Simulation summary

SiH₃Cl adsorbed on the Si-terminated TaSi₂(10-12) surface pre-covered by 7.9 Br nm⁻², 1.53 nm² cell / RPBE//rev-vdW-DF2 (remark: the same calculation in rev-vdW-DF2 missed its lab check on clean surfaces; the surface itself rearranges; an adsorbed state may be short-lived; it may split as it lands; the layer has a lower arrangement that the search missed; may include a further rebuilding of the surface; it binds differently on the clean surface) / change in adsorption energy from the clean surface (positive if weaker): 0.30 eV
C₂H₅ adsorbed on the (111) face of iridium already covered with 1.9 cyclopentadienyl ligands per square nanometer, 1.61 nm² cell / r²SCAN+rVV10//rev-vdW-DF2 (remark: the same calculation in rev-vdW-DF2 missed its lab check on clean surfaces; the layer has a lower arrangement that the search missed; the clean surface's cell may differ in width) / change in adsorption energy from the clean surface (positive if weaker): 0.00 eV
Rh(C2H4)2(acac) adsorbed on Rh(211) precovered with 1.7 acac per nm², 1.78 nm² cell, acac: acetylacetonate / optB88-vdW//rev-vdW-DF2 (remark: the same calculation in rev-vdW-DF2 missed its lab check on clean surfaces; it binds differently on the clean surface) / change in adsorption energy from the clean surface (positive if weaker): 1.15 eV
Ni(CH₂CHCH₂)₂ adsorbed on the Si-terminated NiSi₂(111) surface pre-covered by 15.6 Ni nm⁻², 1.15 nm² cell / r²SCAN+rVV10//rev-vdW-DF2 (remark: the same calculation in rev-vdW-DF2 missed its lab check on clean surfaces; an adsorbed state may be short-lived; it binds differently on the clean surface) / change in adsorption energy from the clean surface (positive if weaker): 0.39 eV
MoO2Cl2 adsorbed on Mo(110) precovered with 3.6 CH3 per nm², 1.12 nm² cell / rev-vdW-DF2 (remark: this method missed its lab check on clean surfaces; it may split as it lands) / change in adsorption energy from the clean surface (positive if weaker): 0.34 eV
MeCp-precovered Ru(0001) (1.9 ligands/nm²) with adsorbed (CH₃)₃CNH₂, 1.59 nm² cell / r²SCAN+rVV10//rev-vdW-DF2 (remark: the same calculation in rev-vdW-DF2 missed its lab check on clean surfaces; the clean surface's cell may differ in width) / change in adsorption energy from the clean surface (positive if weaker): 0.38 eV
C2 on Al/Co-terminated CoAl(110) with 6.6 preadsorbed AlCl per nm², 0.91 nm² cell / RPBE//rev-vdW-DF2 (remark: the same calculation in rev-vdW-DF2 missed its lab check on clean surfaces; the program warned about an electronic state) / change in adsorption energy from the clean surface (positive if weaker): 0.32 eV
IrCl₃ on Si-terminated IrSi(011) (cell axes b < a < c) pre-covered with 12.7 H/nm², 1.57 nm² cell / optB88-vdW//rev-vdW-DF2 (remark: the same calculation in rev-vdW-DF2 missed its lab check on clean surfaces; it may split as it lands; a bond is so stretched that an adsorbate may be little more than its pieces; an adsorbed state may be short-lived) / change in adsorption energy from the clean surface (positive if weaker): 0.78 eV